First-principles data

With HSE06 (partly with r2SCAN force constants) + T-matrix and Boltzmann transport, we obtain for Na substituting for Si in 4H-SiC [P63mc, no. 186] (neutral defects on silicon k sites in 4H, 3 unpaired spins each, orientationally averaged) (remark: the same calculation in r2SCAN missed its lab check; leaves out scattering by the defect's spin or reorientation; the change in the bonds probably reaches beyond the atoms calculated; from a small supercell, whose images affect the defect strongly) a defect density threshold for 10% suppression of κ_ph at T = 300 K of 2.3e+18 cm⁻³ and a defect density threshold for 50% suppression of κ_ph at T = 300 K of 4.9e+19 cm⁻³.
With PBEsol (partly with r2SCAN force constants) + T-matrix and Boltzmann transport, we obtain for H at an interstitial site in cubic diamond (C) (q = -1, without phonon-carrier scattering) (remark: the same calculation in r2SCAN missed its lab check on dopants that give free carriers; from a small supercell, whose images affect the defect strongly) a defect density threshold for 10% suppression of κ_ph at T = 300 K of 5.6e+18 cm⁻³ and a defect density threshold for 50% suppression of κ_ph at T = 300 K of 8.6e+19 cm⁻³.
With PBEsol (partly with r2SCAN force constants) + T-matrix and Boltzmann transport, we obtain for P on In's site in ZnInGaO4 [R3m] (ordered model, charge +2, no free-carrier scattering, averaged over directions) (remark: the same calculation in r2SCAN missed its lab check on dopants that give free carriers; the defect's scattering is probably a little low; the real, disordered material conducts heat much less well) a defect density threshold for 10% suppression of κ_ph at T = 300 K of 4.2e+19 cm⁻³ and a defect density threshold for 50% suppression of κ_ph at T = 300 K of 8.1e+20 cm⁻³.
With PBEsol (partly with r2SCAN force constants) + T-matrix and Boltzmann transport, we obtain for Y substituting for In in bixbyite In2O3 [Ia-3, no. 206] (In(C2) site, q = 0) (remark: the same calculation in r2SCAN missed its lab check) a defect density threshold for 10% suppression of κ_ph at T = 300 K of 9.9e+20 cm⁻³.